First-principles data

1. GaAl2P2Sb (space group I-4m2), at 2 GPa: r²SCAN lowest zone-center optical phonon frequency (negative if imaginary) 85.37 cm⁻¹, κ_l,avg (300 K) 30.95 W/m-K, κ_lat ⊥ c at 300 K 35.80 W/m-K, average κ_L at 300 K (isotopically pure) 31.92 W/m-K
2. Sr2Ag3In (space group Cm): PET-MAD-S 1.6 (machine-learned potential) lowest zone-center optical phonon frequency (negative if imaginary) 53.68 cm⁻¹
3. monoclinic Cu₂SiS₃, +5.4% [010]/[100] shear strain: HSE lowest zone-center optical phonon frequency (negative if imaginary) 62.92 cm⁻¹
4. Ti₄CN₃ (space group P3̄m1): GGA-PBEsol lowest zone-center optical phonon frequency (negative if imaginary) 141.5 cm⁻¹, phonon-limited basal-plane resistivity at 300 K 33.12 μΩ·cm, c-axis electron-phonon resistivity at 300 K 13.24 μΩ·cm, λ_ep 0.460, electronic mean free path at T = 300 K 5.989 nm